Computed values

Formula	Symmetry	Case	Theory	Remark	Result
tetragonal TiPt2Al5	I4/mmm	+2.4% uniaxial deformation along [100]	PBEsol	-	density of states N(E) averaged over approximately E_F ± 0.2 eV 0.310 states/eV per atom; elastic strain energy 4.627 meV/atom; σ (uniaxial, tension positive) 4.059 GPa
tetragonal Ni3Bi	I4/mmm	-	WC	-	density of states N(E) averaged over approximately E_F ± 0.2 eV 0.893 states/eV per atom; Fermi-surface average of v_F 3.253 10⁵ m/s
tetragonal WGe2	I4/mmm	+2.4% isotropic strain within the (110) plane	optB88-vdW	-	density of states N(E) averaged over approximately E_F ± 0.2 eV 0.369 states/eV per atom; Fermi-surface average of v_F 4.516 10⁵ m/s; elastic strain energy 19.48 meV/atom; average of the two in-plane principal stresses (tension taken as positive) 7.495 GPa
trigonal Hf5TaVC3	P3m1	-	r2SCAN	-	density of states N(E) averaged over approximately E_F ± 0.2 eV 0.390 states/eV per atom; electron spin polarization in an energy window around E_F 16.61 %; maximum site-projected spin moment 2.080 μ_B
orthorhombic SrCuS2	Cmcm	-	vdW-DF-cx	-	density of states N(E) averaged over approximately E_F ± 0.2 eV 0.146 states/eV per atom
IrPt2Cu3	Pmmm	on the lattice of CoPt2Cu3	LDA	-	density of states N(E) averaged over approximately E_F ± 0.2 eV 0.703 states/eV per atom
tetragonal Nb2Mo5	I4/mmm	-0.8% uniaxial deformation along [110]	HSE06	-	density of states N(E) averaged over approximately E_F ± 0.2 eV 0.398 states/eV per atom
tetragonal Mo8Ni	I4/mmm	cell parameters taken from V8Ni	BLYP	-	density of states N(E) averaged over approximately E_F ± 0.2 eV 0.964 states/eV per atom
W	Pm-3n	-	r2SCAN	doubtful	density of states N(E) averaged over approximately E_F ± 0.2 eV 0.327 states/eV per atom
tetragonal NbNi8	I4/mmm	-0.75% isotropic strain within the (100) plane	PBEsol	-	density of states N(E) averaged over approximately E_F ± 0.2 eV 1.302 states/eV per atom; electron spin polarization in an energy window around E_F -15.21 %; maximum site-projected spin moment 0.106 μ_B; elastic strain energy 1.741 meV/atom; average of the two in-plane principal stresses (tension taken as positive) -3.133 GPa
SbGaN2	R-3m	-	WC	-	density of states N(E) averaged over approximately E_F ± 0.2 eV 0.166 states/eV per atom; Fermi-surface average of v_F 4.838 10⁵ m/s
orthorhombic Y2Ir2Co	Immm	-	WC	-	density of states N(E) averaged over approximately E_F ± 0.2 eV 1.076 states/eV per atom; electron spin polarization in an energy window around E_F -42.07 %; maximum site-projected spin moment 1.133 μ_B